First-principles data

Within GGA-PBEsol, RuRh2Pt [I-4m2, tetragonal] is found to have a volume of 14 Å³/atom. Ta2NbW2Mo [I4mm, tetragonal] was studied in GGA-PBEsol, where its volume equals 16 Å³/atom. Within r²SCAN, Ti2Ga5 [P4/mbm, tetragonal] is found to have a volume of 16 Å³/atom. Within r2SCAN+D3(BJ)-ATM, MgSc3Pd2 [P4/mmm] is found to have a volume of 19 Å³/atom. V5RhPt4 [P4/mmm] was studied in GGA-PBEsol, where its volume equals 14 Å³/atom. Ti4InSbN2 [P-6m2, hexagonal] was studied in GGA-PBEsol, where its volume equals 14 Å³/atom. In2AlTe4 [I-42m, tetragonal] was studied in r2SCAN-L (remark: doubtful: it relaxed to a cell whose proportions differ from the given one's by over 8%), where its volume equals 37 Å³/atom. Within PET-OMat-S (machine-learned potential), RhCo3 [Pm-3m, cubic] is found to have a volume of 12 Å³/atom. Within GGA-PBEsol, BaCaSnSb2 [C2, monoclinic] is found to have a volume of 32 Å³/atom. scheelite-type CsTcO4 [I41/a] was studied in r²SCAN, where its volume equals 21 Å³/atom. Within PET-OMat-S (machine-learned potential), Mg2Cr2O7 [C2/m, monoclinic] is found to have a volume of 12 Å³/atom. Sr2Ni3RuGe4 [C222, orthorhombic] was studied in SOGGA, where its volume equals 17 Å³/atom.